Relaxed structures from a DFT study of an O vacancy near the interface of orthorhombic HfO2(100) on amorphous SiO2

They can include metastable forms and reference structures, such as a clean host or a free molecule. Learned potentials proposed many of the starting structures, and made any amorphous part.

A periodic cell (Hf100O347Si74, charge -1, net moment 1 μB), relaxed in HSE06:
521
Lattice="11.312 11.2991 0 -11.2096 11.2991 0 0 0 25.829" pbc="T T T"
O -1.607 7.978 0.009
O -1.579 19.286 0.024
O -0.047 21.538 0.025
O 2.885 6.032 0.117
O -0.093 10.221 0.064
O -4.488 12.378 0.129
O 6.756 12.402 0.129
O 2.907 17.326 0.077
O -6.343 7.668 0.188
O 4.942 7.667 0.233
O -4.027 8.852 0.242
O 9.319 13.205 0.233
O 0.364 6.787 0.297
O 7.241 8.872 0.303
O -1.931 13.204 0.275
O 0.389 18.087 0.3
O -8.815 10.945 0.376
O 2.454 10.943 0.366
O -6.315 15.474 0.406
O 4.911 15.457 0.379
Hf -2.178 4.126 0.932
Hf 2.446 13.147 0.915
Hf -2.135 15.419 0.937
Hf 1.107 4.993 0.98
Hf -8.816 13.147 0.957
Hf 1.149 16.287 0.959
Hf -7.719 9.317 1.076
Hf 3.551 9.323 1.103
Hf -0.008 8.569 1.207
Hf -4.451 10.691 1.25
Hf 4.654 17.189 1.229
Hf 0.034 19.889 1.181
Hf 4.613 5.891 1.283
Hf 6.804 10.722 1.256
Hf -5.326 14.101 1.332
Hf 5.923 14.112 1.327
Hf -3.073 7.386 1.383
Hf -0.79 11.911 1.432
Hf 10.464 11.926 1.419
Hf -3.021 18.689 1.419
O -2.504 10.714 1.743
O 8.752 10.729 1.747
O -0.389 3.711 1.835
O -4.716 6.194 1.834
O -6.985 12.927 1.783
O 4.27 12.914 1.76
O -0.348 15.017 1.836
O 1.862 8.441 1.891
O -4.668 17.51 1.888
O 1.901 19.746 1.872
O 0.934 1.099 2.438
O 2.009 3.392 2.448
O -5.955 10.064 2.377
O 5.322 10.059 2.396
O 0.991 12.393 2.441
O -3.55 14.633 2.401
O 7.717 14.63 2.391
O 2.056 14.685 2.402
O -2.411 5.6 2.556
O 3.171 5.568 2.618
O -7.115 7.881 2.624
O -1.388 7.91 2.552
O -2.365 16.898 2.575
O 3.209 16.864 2.551
O -1.321 19.216 2.556
O 4.152 7.881 2.653
O -0.273 10.195 2.68
O -4.746 12.322 2.708
O 6.506 12.333 2.704
O -0.221 21.506 2.661
O 0.707 6.146 2.926
O 0.753 17.436 2.917
O 7.489 8.638 3.009
O -3.789 8.657 2.96
O -8.243 10.701 3.001
O 3.017 10.684 3.002
O -5.926 15.322 3.013
O 5.335 15.328 2.983
O -1.498 1.644 3.087
O -1.448 12.936 3.099
Hf 0.258 2.844 3.605
Hf -4.232 5.104 3.611
Hf 2.417 7.306 3.615
Hf -6.613 11.823 3.591
Hf 4.643 11.817 3.59
Hf 0.306 14.142 3.594
Hf -4.183 16.403 3.641
Hf 2.456 18.603 3.58
Hf -2.026 9.665 3.709
Hf 9.242 9.665 3.711
Hf -5.63 8.567 3.94
Hf 3.463 15.365 3.949
Hf 3.422 4.067 4.003
Hf -1.005 6.288 4.013
Hf 5.64 8.559 3.967
Hf -9.997 10.842 3.967
Hf 1.259 10.844 3.977
Hf -3.291 13.117 4.013
Hf 7.969 13.117 4.001
Hf -0.955 17.587 4.008
O -5.448 6.515 4.434
O 3.538 13.274 4.432
O -0.952 4.235 4.509
O 5.805 6.503 4.486
O 1.252 8.758 4.499
O -3.19 11.07 4.514
O 8.073 11.067 4.515
O -7.712 13.28 4.453
O -0.903 15.536 4.514
O 1.309 20.063 4.482
O 0.515 1.289 5.003
O -1.727 8.083 5.041
O -6.207 10.325 4.991
O 5.048 10.322 5.003
O 0.562 12.593 5.014
O -3.935 14.864 5.043
O 7.332 14.864 5.019
O 2.803 17.097 5.007
O -1.68 19.384 5.048
O 2.745 5.807 5.094
O 1.675 3.541 5.21
O -2.824 5.815 5.185
O -7.329 8.058 5.233
O 3.93 8.051 5.246
O 1.718 14.844 5.154
O -2.769 17.112 5.206
O -0.527 21.643 5.244
O -0.583 10.348 5.251
O -5.049 12.604 5.303
O 6.21 12.597 5.277
O 0.177 6.516 5.712
O -4.33 8.802 5.653
O 6.925 8.796 5.683
O -8.786 11.061 5.697
O 2.463 11.051 5.7
O -2.08 13.33 5.745
O 9.189 13.327 5.734
O -6.551 15.556 5.714
O 4.714 15.55 5.653
O 0.242 17.84 5.688
Hf 2.347 13.112 6.242
Hf 4.613 17.612 6.22
Hf -2.19 4.076 6.271
Hf 4.557 6.322 6.273
Hf 0.067 8.607 6.257
Hf -4.43 10.858 6.259
Hf 6.824 10.859 6.255
Hf -8.907 13.098 6.258
Hf -2.132 15.376 6.288
Hf 0.126 19.904 6.251
Hf 1.354 5.114 6.648
Hf -3.184 7.407 6.578
Hf -7.618 9.645 6.594
Hf 3.629 9.641 6.6
Hf -0.886 11.944 6.617
Hf 10.379 11.937 6.594
Hf 5.878 14.176 6.624
Hf 1.405 16.415 6.587
Hf -3.117 18.7 6.596
Hf -5.371 14.178 6.656
O -4.861 6.214 7.073
O 1.906 8.521 7.127
O 8.644 10.791 7.149
O 4.173 13.019 7.148
O -4.813 17.516 7.118
O 1.956 19.875 7.123
O -0.36 3.953 7.158
O -2.619 10.793 7.154
O -7.093 13.05 7.178
O -0.306 15.268 7.15
O 3.155 16.993 7.519
O 0.838 1.135 7.563
O -1.405 7.932 7.62
O -5.87 10.224 7.607
O 5.396 10.191 7.617
O 0.9 12.436 7.586
O -1.338 19.239 7.635
O 3.137 5.645 7.671
O -3.599 14.746 7.703
O 7.668 14.71 7.668
O -2.524 5.664 7.805
O 4.256 7.942 7.848
O -6.994 7.962 7.847
O -0.27 10.178 7.806
O 2.062 14.681 7.807
O -2.46 16.981 7.828
O -0.207 21.481 7.803
O 1.992 3.378 7.915
O 6.559 12.446 7.918
O -4.695 12.475 7.945
O 0.764 6.24 8.334
O 7.505 8.536 8.333
O -3.772 8.554 8.309
O 5.289 15.263 8.334
O 0.816 17.543 8.303
O -1.502 1.722 8.412
O -8.18 10.792 8.373
O 3.069 10.752 8.357
O -1.469 13.042 8.407
O -5.969 15.241 8.425
Hf 9.189 9.708 8.847
Hf 2.561 18.667 8.827
Hf 0.204 2.855 8.929
Hf -4.354 5.182 8.868
Hf 2.492 7.397 8.861
Hf -2.08 9.707 8.864
Hf -6.465 11.946 8.923
Hf 4.785 11.911 8.905
Hf 0.285 14.187 8.928
Hf -4.274 16.5 8.906
Hf -10.022 10.741 9.125
Hf 1.219 10.773 9.142
Hf -1.1 6.388 9.159
Hf -0.999 17.677 9.193
Hf -5.58 8.661 9.284
Hf 5.684 8.658 9.277
Hf -3.288 13.239 9.338
Hf 7.963 13.196 9.308
Hf 3.443 15.26 9.314
Hf 3.418 4.005 9.356
O 1.2 8.723 9.65
O -5.515 6.601 9.653
O 5.681 6.576 9.688
O 1.277 20.007 9.671
O -0.971 4.321 9.791
O -0.965 15.62 9.774
O -3.013 11.239 9.94
O 8.238 11.2 9.939
O 3.599 13.182 9.939
O -7.671 13.226 10.007
O 2.96 17.094 10.006
O 0.69 1.179 10.07
O 0.611 12.481 10.095
O 2.732 5.808 10.238
O -1.72 8.121 10.2
O 5.161 10.422 10.21
O -6.065 10.451 10.183
O -1.65 19.467 10.24
O -0.613 10.32 10.345
O 7.372 14.974 10.345
O -0.544 21.661 10.33
O -2.875 5.933 10.373
O 1.687 14.729 10.435
O -3.92 15.022 10.404
O -2.823 17.269 10.396
O 3.861 8.168 10.53
O 1.609 3.514 10.6
O -7.399 8.151 10.589
O 6.24 12.73 10.577
O -5.026 12.771 10.61
O 4.782 15.503 10.925
O -0.004 6.54 10.992
O -4.281 8.936 10.954
O 6.962 8.902 10.963
O 0.019 17.851 11.022
O -2.121 2.181 11.123
O 2.243 10.826 11.092
O -2.072 13.543 11.149
O -6.567 15.594 11.052
O -9.013 10.697 11.223
Hf 4.452 6.391 11.435
Hf 0.087 8.626 11.41
Hf 2.191 12.907 11.432
Hf 4.466 17.56 11.371
Hf 0.126 19.949 11.372
Hf -2.236 4.256 11.457
Hf -9.029 12.765 11.501
Hf -2.142 15.588 11.472
Hf -4.568 10.938 11.638
Hf 6.691 10.915 11.642
Hf -1.242 11.743 11.644
Hf 9.993 11.701 11.676
Hf 1.242 5.262 11.824
Hf -3.103 7.514 11.813
Hf -3.003 18.834 11.847
Hf 5.992 14.323 12.05
O -4.919 6.281 12.134
Hf -5.299 14.355 12.099
O -4.843 17.638 12.16
O 1.772 8.225 12.293
Hf 3.288 9.488 12.283
O -0.421 3.989 12.447
Hf -7.955 9.245 12.43
O 1.727 19.228 12.39
O -2.837 11.107 12.545
O -0.327 15.49 12.542
Hf 1.22 17.118 12.514
O 0.303 1.478 12.59
O 8.435 11.019 12.559
O 0.329 12.899 12.568
O 3.083 16.828 12.563
O 2.99 5.846 12.809
O -1.454 8.21 12.839
O -0.329 10.34 12.919
O 3.491 12.383 12.892
O -1.286 19.394 12.904
O -0.232 21.54 12.926
O -2.482 5.787 12.958
O -6.215 10.348 13.021
O 5.098 10.384 13.027
O -7.822 12.346 13.034
O -2.449 17.092 12.998
O -5.192 12.539 13.1
O 6.129 12.542 13.082
O 1.906 3.324 13.246
O -6.721 7.609 13.184
O 4.609 7.716 13.174
O -3.744 15.083 13.23
O 7.578 15.06 13.177
O 1.947 14.71 13.291
Si 0.308 2.89 13.356
Si 0.364 14.29 13.367
O -4.065 8.196 13.519
O 7.276 8.247 13.539
O 4.669 14.735 13.508
Si -5.219 7.113 13.551
Si 6.09 7.202 13.573
O -6.654 14.76 13.575
O 0.787 5.861 13.742
Si 4.781 11.856 13.712
Si -6.491 11.802 13.761
Si -1.018 9.306 13.975
Si -0.851 20.505 14.031
Si -3.426 5.11 14.113
O 2.647 9.895 14.145
Si -3.398 16.426 14.154
Si 2.25 6.183 14.297
O -8.529 9.59 14.311
Si 3.297 14.988 14.272
Si 3.175 3.571 14.358
O 0.895 17.181 14.454
O -4.781 5.916 14.592
O -4.728 17.289 14.62
O -0.295 2.742 14.793
O 0.234 8.754 14.815
O -0.287 14.131 14.79
O 0.376 19.986 14.934
O 2.902 4.956 15.142
O 9.182 9.523 15.094
O -2.173 9.612 15.068
O 3.306 16.36 15.112
O 2.454 7.502 15.195
Si 1.8 8.999 15.168
O 4.72 12.022 15.336
O -6.503 11.968 15.394
O 2.926 13.85 15.41
Si 1.908 20.175 15.448
O -2.549 4.979 15.466
O -8.333 13.734 15.475
O -2.527 16.245 15.506
Si 2.032 17.214 15.605
O 0.258 0.365 15.946
O 2.489 18.731 15.888
O 0.295 11.829 16.017
Si -0.282 1.865 16.136
Si -0.489 13.236 16.11
O -2.048 12.839 16.153
Si 4.104 13.205 16.289
O -1.843 7.385 16.443
Si -7.115 13.154 16.353
O 9.481 13.028 16.544
O -6.093 14.42 16.55
O 5.153 14.435 16.505
O -1.76 18.601 16.534
Si -2.15 8.974 16.571
O 1.682 9.709 16.649
Si -2.063 20.198 16.6
Si -1.909 5.798 16.721
O -9.546 9.724 16.84
Si -1.762 16.98 16.764
O 1.507 16.467 16.943
O -0.494 5.106 17.105
Si 0.433 10.635 17.117
O 0.552 2.726 17.215
Si -3.257 12.76 17.206
Si 0.459 21.898 17.184
O 7.703 9.138 17.347
O -0.937 9.755 17.324
O -0.03 14.222 17.295
O -3.579 9.19 17.369
O -0.887 21.002 17.395
O -3.677 14.301 17.496
O 7.517 14.402 17.46
Si 0.139 15.832 17.526
O 3.639 12.757 17.795
Si -5.157 14.852 17.799
Si 6.031 14.888 17.769
O -7.595 12.75 17.859
Si 8.756 13.509 17.892
Si -0.183 3.858 18.101
O -2.722 5.577 18.082
O 6.047 16.473 18.126
O -5.072 16.423 18.183
O -2.513 16.698 18.169
O -10.705 11.529 18.509
O 0.621 11.475 18.497
O -2.718 12.103 18.577
O -1.503 3.126 18.721
O 8.272 12.199 18.675
Si -4.309 8.93 18.822
Si 7.091 8.864 18.839
Si -4.021 5.833 18.965
O 5.508 14.057 19.05
Si -3.811 17.055 19.026
O -5.927 9.026 19.1
O -5.698 14.034 19.079
O -4.022 7.409 19.226
O 5.49 8.978 19.165
O 0.262 15.908 19.15
O -3.8 18.639 19.206
O 0.748 4.296 19.319
Si 4.203 13.141 19.284
Si -7.03 13.168 19.338
O 1.284 6.866 19.633
O 1.24 18.279 19.644
O 0.89 9.427 19.853
O 7.822 9.888 19.852
O -3.691 10 19.859
O 0.662 20.78 19.937
Si 0.286 10.895 19.964
Si -2.732 11.288 19.956
Si 8.463 11.35 20.024
Si 0.313 22.332 20.019
O -6.61 11.825 20.098
O 4.646 11.809 20.064
O -1.27 10.755 20.283
Si 0.994 16.797 20.253
O -3.92 5.102 20.394
Si 1.195 5.421 20.352
O 9.998 11.22 20.431
O 3.254 13.922 20.353
O -7.937 13.995 20.413
Si 1.616 8.187 20.507
O 3.192 8.501 20.478
O -8.229 8.7 20.453
O -3.72 16.395 20.486
Si 1.526 19.59 20.532
Si 4.775 8.713 20.612
Si -6.626 8.775 20.562
O 2.44 16.293 20.734
O 2.665 5.137 20.925
O -10.137 11.823 21.109
O 0.894 11.797 21.136
O -3.165 12.286 21.131
O 4.952 15.765 21.131
O 7.779 12.179 21.196
O -6.104 15.663 21.234
O -6.071 7.441 21.29
Si 3.46 15.223 21.331
Si 3.585 3.938 21.443
O 5.389 7.42 21.362
O 0.205 5.517 21.633
Si 6.466 15.946 21.633
O 0.104 16.906 21.604
O -6.221 9.905 21.651
O 5.08 9.913 21.658
Si -6.529 11.473 21.678
Si 4.642 11.455 21.651
Si -4.607 15.919 21.74
O 0.947 7.99 21.976
O 0.938 19.343 22.025
O 7.076 14.569 22.18
O 3.196 11.63 22.282
O -3.962 14.555 22.279
O -7.907 11.769 22.412
O -5.402 12.332 22.442
Si -3.92 12.958 22.36
Si 7.115 12.985 22.385
Si 1.653 11.949 22.535
O 5.624 12.392 22.528
Si -9.482 12.008 22.558
O -4.87 5.757 22.814
Si 0.435 6.66 22.769
Si -5.842 7.052 22.847
Si 0.402 17.995 22.768
Si 5.537 7.019 22.922
O 3.284 15.027 22.939
O -4.691 17.028 22.92
O 3.381 3.719 23.04
O 1.39 13.422 23.138
O 1.418 2.177 23.157
O -0.908 6.764 23.649
O 4.114 6.752 23.619
O -10.023 10.92 23.64
O 4.071 18.076 23.575
O -5.102 8.23 23.703
O 1.168 10.872 23.653
O -3.104 12.665 23.736
O 8.032 12.754 23.706
O -0.928 18.09 23.668
O 1.638 6.323 23.772
O 6.234 8.223 23.77
O 1.609 17.617 23.755
Si 2.531 2.884 24.142
Si 2.508 14.171 24.084
Si 2.841 7.004 24.625
Si 2.817 18.308 24.598
O 3.347 13.078 24.9
O -7.876 13.072 24.966
O 2.675 8.52 25.149
O 2.669 19.821 25.138
Si -1.1 6.441 25.242
Si -5.401 8.696 25.203
Si -10.116 11.085 25.227
Si 1.135 11.064 25.237
Si -3.293 13.211 25.225
Si 7.937 13.245 25.217
Si 5.881 8.698 25.252
Si -1.083 17.745 25.256
O 1.883 3.595 25.503
O -0.605 4.805 25.51
O 1.89 14.887 25.459
O -0.583 16.107 25.503
O -6.064 10.118 25.598
O 5.207 10.123 25.618
O -3.781 14.71 25.58
O 7.466 14.742 25.596
O 0.585 1.249 25.749
O -2.648 5.894 25.784
O 0.628 12.531 25.75
O -2.623 17.197 25.814
